First-principles data

Calculations on Sc2MgPt2 (space group Immm) with r²SCAN (remark: metallic, and in good metals electrons carry most of the heat) yield an electronic thermal conductivity from the Wiedemann–Franz law at 300 K of 22 W/mK, a ratio of bulk to shear moduli (K/G) of 2.94, a speed of longitudinal sound waves of 4.42 km/s, a transverse sound velocity of 2.14 km/s, an average sound velocity of 2.41 km/s, a Debye temperature θD of 269 K and a κL,min of 0.68 W/mK.